PtNi5 [Pmmm, orthorhombic], uniaxial strain ∥ [001]: -3% by DFT-PBE → calculated band gap 0.00 eV
Ba2ZnMoO6 [Fm-3m], at 4 GPa by DFT-PBE → calculated smallest direct gap 2.375 eV
CaPd5 [P6/mmm, hexagonal] by DFT (LDA) → lowest optical phonon at the zone centre (negative if imaginary) 50.82 cm⁻¹
SnGe [P63/mmc] by PW91 → density of states within about 0.2 eV of the Fermi level 0.543 states/eV per atom, mean Fermi velocity 9.602 10⁵ m/s
ordered Ga0.75Al0.25P [Cm, monoclinic], +1% equibiaxial strain in (010) by DFT-r2SCAN → hole mass (harmonic mean over directions) 0.271 m_e, energy relative to the unstrained cell 2.377 meV/atom, mean in-plane stress, positive in tension 1.948 GPa
ordered Cd0.5Hg0.5S [P3m1, trigonal], +2.4% equibiaxial strain in (10-10) by DFT (LDA) → volume 24.7 Å³ per atom
tin diselenide, sheet, under an in-plane biaxial strain of +2.4% by DFT-PBE → ionization potential 6.24 eV
silver indium selenide [P3m1, trigonal] by DFT-PBEsol (remark: doubtful) → mean Fermi velocity 2.252 10⁵ m/s